Ta2O3Cl3 (space group P4/mmm) / HSE06 / formation energy: -2.25 eV atom⁻¹
NdAsSe (space group Amm2) / r²SCAN+rVV10 / formation energy: -1.71 eV atom⁻¹
ilmenite-type LiAsO$_3$ / HSE06 / formation energy: -1.62 eV atom⁻¹
MgNi$_3$O$_7$ (space group R$\bar{3}$) / r²SCAN / formation energy: -1.26 eV atom⁻¹
La$_2$InH (space group P4/nmm) / LDA / formation energy: -0.52 eV atom⁻¹
VFe$_3$ (space group Fm$\bar{3}$m) / r²SCAN / formation energy: -0.10 eV atom⁻¹
ErFe2Ge2C (space group P4/mmm) / r²SCAN / formation energy: -0.22 eV atom⁻¹
rock-salt SnSe (space group Fm-3m) / r²SCAN+rVV10 / formation energy: -0.44 eV atom⁻¹ [experimental value: SnSe (SOL-B): formation enthalpy -22.6 kcal/mol (298 K)]